Formula & Space group & Case & Functional & Remark & Surface energy [J m⁻²] \\
\hline
hexagonal ordered Zr$_{0.5}$Ti$_{0.5}$N(11$\bar{2}$0) surface & P$\bar{6}$m2 & 7.6 Å thick layer & PW91 & doubtful: it includes the strain energy of another functional's geometry & 2.69 \\